amorphous SiO2 surface model (OH coverage = 4.1 nm⁻²), band of the antisymmetric C-H stretch of CH3 bonded to C (4 modes per cell) at the reacting site before the step O-H* + (O)2Hf(NEtMe)2* → (O)3Hf(NEtMe)* + HNEtMe (earlier: Hf(NEtMe)4 binds at O-H and loses NEtMe as HNEtMe, then the grafted group loses NEtMe as HNEtMe to another O-H), 1.5 nm² per periodic cell; DFT (PBEsol) (remark: such values missed their lab check in r2SCAN+rVV10; one small patch, and a learned potential made the glass); intensity-weighted harmonic frequency ΣI_iω_i/ΣI_i 3029 cm-1